## hexagonal Y2MnAl3 (P63/mmc, No. 194)
r2SCAN meta-GGA results
average Bader volume of Y: 17.1 Å3
average Bader volume of Mn: 20.9 Å3
average Bader volume of Al: 21.9 Å3

## monoclinic HoP5 (P21/m, No. 11)
r2SCAN meta-GGA results
average Bader volume of Ho: 16.5 Å3
average Bader volume of P: 20.9 Å3

## rhombohedral CaLa2Rh9 (R-3m, No. 166)
r2SCAN meta-GGA results
average Bader volume of Ca: 12.9 Å3
average Bader volume of La: 19.8 Å3
average Bader volume of Rh: 18.0 Å3

## tetragonal Y3Cu2Ga (P4/mmm, No. 123)
r2SCAN meta-GGA results
average Bader volume of Y: 16.8 Å3
average Bader volume of Cu: 25.1 Å3
average Bader volume of Ga: 28.1 Å3

## tetragonal Tl2NpI2Cl4 (I4/mmm, No. 139)
r²SCAN+U results
average Bader volume of Tl: 35.8 Å3
average Bader volume of Np: 18.9 Å3
average Bader volume of I: 45.9 Å3
average Bader volume of Cl: 33.4 Å3

## Nb2Pd9Ga (P4/mmm)
r2SCAN meta-GGA results
average Bader volume of Nb: 12.7 Å3
average Bader volume of Pd: 15.9 Å3
average Bader volume of Ga: 12.7 Å3

## monoclinic Sr2PtZn (P21/m, No. 11)
r2SCAN meta-GGA results
average Bader volume of Sr: 22.4 Å3
average Bader volume of Pt: 40.0 Å3
average Bader volume of Zn: 29.7 Å3

## monoclinic Rb3TlTh2Se6 (C2/m, No. 12)
r²SCAN+rVV10 results
average Bader volume of Rb: 29.3 Å3
average Bader volume of Tl: 32.3 Å3
average Bader volume of Th: 22.8 Å3
average Bader volume of Se: 39.8 Å3

## monoclinic Au2TeSe (Cm, No. 8)
r²SCAN+rVV10 results
average Bader volume of Au: 24.3 Å3
average Bader volume of Te: 26.8 Å3
average Bader volume of Se: 23.4 Å3

## cubic ZrCoPdZn (F-43m, No. 216)
r2SCAN meta-GGA results
average Bader volume of Zr: 13.1 Å3
average Bader volume of Co: 15.1 Å3
average Bader volume of Pd: 19.5 Å3
average Bader volume of Zn: 13.5 Å3

## tetragonal Rh5InGa4 (P4/mmm, No. 123)
r2SCAN meta-GGA results
average Bader volume of Rh: 16.6 Å3
average Bader volume of In: 15.4 Å3
average Bader volume of Ga: 10.8 Å3

## LiCuI2 (I-42d)
r²SCAN+rVV10 results
average Bader volume of Li: 4.0 Å3
average Bader volume of Cu: 16.9 Å3
average Bader volume of I: 47.8 Å3

## orthorhombic LaPdZn2 (Cmcm, No. 63)
r2SCAN meta-GGA results
average Bader volume of La: 22.2 Å3
average Bader volume of Pd: 21.6 Å3
average Bader volume of Zn: 17.9 Å3

## tetragonal YAgAs2 (I4/mmm, No. 139)
r2SCAN meta-GGA results
average Bader volume of Y: 15.3 Å3
average Bader volume of Ag: 17.8 Å3
average Bader volume of As: 24.6 Å3

## rhombohedral Y8GeTe3S3 (R-3m, No. 166)
r²SCAN+rVV10 results
average Bader volume of Y: 19.2 Å3
average Bader volume of Ge: 33.4 Å3
average Bader volume of Te: 40.1 Å3
average Bader volume of S: 28.3 Å3

## orthorhombic K2RuONCl5 (Pnma, No. 62)
r2SCAN meta-GGA results
average Bader volume of K: 22.5 Å3
average Bader volume of Ru: 12.5 Å3
average Bader volume of O: 14.8 Å3
average Bader volume of N: 11.1 Å3
average Bader volume of Cl: 31.3 Å3